Simulation summary

According to LAK ΔSCF on r²SCAN geometries, a Zn atom (neighbours O at 1.84, 1.91 and 1.99 Å; nearest metal Ga at 2.73 Å; 2.75 Å from the defect) at an O vacancy (charge +2; the missing O was bonded to 2 Ga and 1 Zn; nearest metals Zn at 2.8 Å, Ga at 3.0 Å, Ga at 3.1 Å, Ga at 3.1 Å and Zn at 3.1 Å) in InGaZnO₄ (amorphous, low density, 5.24 g/cm³) (remark: not checked against measurements; a learned potential made the glass; includes a lasting rearrangement of the glass; without the cell's charged background, about 0.2 eV higher per unit of positive charge) has a ΔBE(Zn 2p) relative to the Zn mean in the defect-free film of 1.17 eV. At the LAK + Boltzmann transport with a constant mean free path level, filled skutterudite LaOs₄As₁₂ (structure optimized with r2SCAN) (remark: not checked against measurements) shows an orbital MR (B ⊥ I, Bλ = 100 T nm, three-axis average) of 1.9 %, an orbital MR (B ⊥ I, Bλ = 1000 T nm, three-axis average) of 34 %, an orbital Δρ/ρ (B ∥ I, three-axis average, Bℓ = 100 T nm) of 0.77 % and an orbital Δρ/ρ (B ∥ I, three-axis average, Bℓ = 1000 T nm) of 9.2 %. According to transition-state theory on HSE06-D3(BJ)//r²SCAN+rVV10, the ligand transfer F* + HCl → Cl* + HF, which hands Cl to a top Hf atom (originally bonded to 6 F) on HfF4(100) (1.52 nm² cell) (remark: r2SCAN+rVV10 missed its lab check on barriers; the products lie above the transition state) has a log10 of the gas-surface reaction rate per open site in s⁻¹ at 1 Torr and 150 °C, gas phase as the initial state of 2.3, a log10 of the gas-surface reaction rate per open site in s⁻¹ at 1 Torr and 250 °C, gas phase as the initial state of 2.3, a log10 of the gas-surface reaction rate per open site in s⁻¹ at 1 Torr and 350 °C, gas phase as the initial state of 2.3, a log10 of the rate constant (s⁻¹) from the adsorbed state at 150 °C of 6.4, a log10 of the rate constant (s⁻¹) from the adsorbed state at 250 °C of 7.6 and a log10 of the rate constant (s⁻¹) from the adsorbed state at 350 °C of 8.4. According to binary-encounter-Bethe (BEB) theory on Hartree-Fock orbitals with an ωB97M-V threshold, gaseous Ga(NH3) (name: amminegallium) (remark: not checked against measurements) has a Maxwell-averaged electron ionisation rate coefficient ⟨σv⟩ at T_e = 2 eV of 4e-15 m³/s, a Maxwell-averaged electron ionisation rate coefficient ⟨σv⟩ at T_e = 3 eV of 1.2e-14 m³/s, a Maxwell-averaged electron ionisation rate coefficient ⟨σv⟩ at T_e = 5 eV of 3.6e-14 m³/s and a Maxwell-averaged electron ionisation rate coefficient ⟨σv⟩ at T_e = 10 eV of 9.8e-14 m³/s. According to HSE06 (relaxed in HSE06), the N dopant at the O site of amorphous In-Zn-O with cation ratio In:Zn = 5:1 (O site, d(In–O) = 2.04, 2.07, 2.11 Å in the defect-free cell) (remark: a learned potential made the glass; not checked against measurements, and a related check on crystals missed; one site in one model) has a transition level ε(+1/0) measured down from the CBM of -0.07 eV, a transition level ε(0/−1) measured down from the CBM of -0.09 eV, a transition level ε(+1/−1) measured from the VBM of 1.98 eV, a transition level ε(+1/0) measured from the VBM of 1.97 eV and a transition level ε(0/−1) measured from the VBM of 1.99 eV. According to transition-state theory with Eckart tunneling on r²SCAN-D4//ωB97X-D3(BJ), the gas-phase addition reaction of RuO₄ with HCHO giving RuO₂(HCOO)(OH) (remark: not checked against measurements; spin-contaminated; part of the path wasn't followed, so the barrier may be higher; may be far slower at low pressure) has a log₁₀ of the rate coefficient in cm³ molecule⁻¹ s⁻¹ at 100 °C in the high-pressure limit of -14.4, a log₁₀ of the rate coefficient in cm³ molecule⁻¹ s⁻¹ at 200 °C in the high-pressure limit of -14.0, a log₁₀ of the rate coefficient in cm³ molecule⁻¹ s⁻¹ at 300 °C in the high-pressure limit of -13.7 and a log₁₀ of the rate coefficient in cm³ molecule⁻¹ s⁻¹ at 400 °C in the high-pressure limit of -13.5. According to DFT-r2SCAN, a Ga atom (neighbours O at 1.86, 1.87, 1.94, 1.95 and 2.21 Å; nearest metal Ga at 2.73 Å; 2.01 Å from the defect) at an O vacancy holding one H (charge 0; as H on metal; the missing O was bonded to 2 Ga and 1 Zn; nearest metals Ga at 1.9 Å, Ga at 2.0 Å, Zn at 2.1 Å, Ga at 2.6 Å and Zn at 3.1 Å) in non-crystalline Ga-Zn oxide of metal composition Ga:Zn = 2:1 (remark: a learned potential made the glass; this form is never the stable one in HSE06) has a site-projected s spin magnetisation (PAW sphere) of 0.005 electrons, a spin-up minus spin-down p occupancy of the atom's PAW sphere of 0.004 electrons and a n_d↑ − n_d↓ in the atom's PAW sphere of 0.002 electrons. At the rev-vdW-DF2 level, (3-aminopropyl)triethoxysilane adsorbed on bare β-Mo2N(001) (intact molecule, surface coverage 0.69 nm^-2) (remark: the same calculation in r2SCAN+rVV10 missed its lab check; the surface is metastable, as it has a lower form) shows an adsorption energy, defined as E(adsorbate/surface) − E(surface) − E(free adsorbate) of -2.67 eV. At the harmonic transition-state theory on RPBE//rev-vdW-DF2 level, the surface reaction HCHO_ads → HCO_ads + H_ads on TiN(100), N/Ti termination shows a 200 °C forward rate constant, log10(k/s⁻¹) of -0.3, a 300 °C forward rate constant, log10(k/s⁻¹) of 2.1, a 400 °C forward rate constant, log10(k/s⁻¹) of 3.7, a log10 of the reverse rate constant in s⁻¹ at 300 °C, per site at unit coverages of 11.2 and a log₁₀ of the surface reaction probability per collision from the gas phase at 300 °C of -9.5. According to r²SCAN+rVV10, an individual molybdenum adatom on a two-monolayer pseudomorphic silver film on Ru(0001) (remark: a lower site may have been missed; the adatom is metastable, as it's lower once it enters or rearranges the surface; the added element's arrangement is assumed) has a d(ad–Ag), shortest, most stable site of 2.80 Å, a z_ad − z_top(clean) at the lowest-energy site of 2.26 Å, a Bader charge q in the most favorable site of 0.43 e and an absolute value of the Hirshfeld-projected spin moment on the adatom, most stable site of 4.53 μB. At the r²SCAN+rVV10 level, adsorbed SiCl(CH3)3 on the bare (111) facet of Cu₂O (coverage 0.81 per nm², reacted: split into SiC3H9 (on Cu and O) and Cl (on Cu), 1 Si-Cl bond opened) (remark: not checked against measurements; other products may be lower) shows a reaction energy for chemisorption from the gas, with reaction at the surface (negative = exothermic) of -2.09 eV. According to collision-limit rate theory on r²SCAN-D4//ωB97X-D3(BJ), the exchange reaction NbF₅(g) + AlCl₃(g) → NbClF₄(g) + AlCl₂F(g) (remark: not checked against measurements; no saddle was found, and the real rate may be far lower; the pair may be trapped as a complex) has a log10 of an upper limit on the rate constant (cm³ molecule⁻¹ s⁻¹) at 100 °C in the high-pressure limit of -9.8, a log10 of an upper limit on the rate constant (cm³ molecule⁻¹ s⁻¹) at 200 °C in the high-pressure limit of -9.7, a log10 of an upper limit on the rate constant (cm³ molecule⁻¹ s⁻¹) at 300 °C in the high-pressure limit of -9.6 and a log10 of an upper limit on the rate constant (cm³ molecule⁻¹ s⁻¹) at 400 °C in the high-pressure limit of -9.6. According to PBE0-D3(BJ)//ωB97X-D3(BJ), the gas-phase dissociative electron attachment e⁻ + WClBr4 → WClBr3⁻ + Br (remark: not checked against measurements) has a thermodynamic threshold (T = 0 K) of -0.12 eV. At the PBE0-D3(BJ)//ωB97X-D3(BJ) level, the gas-phase dissociative ionization e⁻ + CF3CH=CHF → CF3CHCF + H⁺ + 2 e⁻ (parent molecule: (E)-1,3,3,3-tetrafluoropropene) shows a thermodynamic threshold (T = 0 K) of 18.32 eV. According to RPBE//r²SCAN+rVV10, the reaction O-AlMe(OiPr)* + O3 → O-Al(OiPr)(OOOMe)* (oxidant's insertion; following O-H* + AlMe2(OiPr) → O-AlMe(OiPr)* + CH4; the grafted Al is bonded to one O and one OH of the surface) on α-cristobalite SiO2(101) with 4.9 single silanols per nm² (1.63 nm² cell) (remark: not checked against measurements) has a ΔE_ads before reaction (negative if bound) of 0.22 eV and an overall reaction energy, from the separated reactants to the product of -2.50 eV. At the DFT-PBEsol level, lead-doped ZrO₂ in the polar Pca2_1 phase, Pb on 3.12% of cation sites with compensating V_O on 1.56% of O sites (mechanically free, single Zr₃₁PbO₆₃ SQS, monodomain, long axis as 1, polarization as 3, sign of P taken from the fluorite reference) (remark: not checked against measurements) shows an elastic constant C11 of 346 GPa, an elastic constant C22 of 345 GPa, an elastic constant C33 of 343 GPa, an elastic constant C23 of 115 GPa, an elastic constant C13 of 104 GPa and an elastic constant C12 of 133 GPa.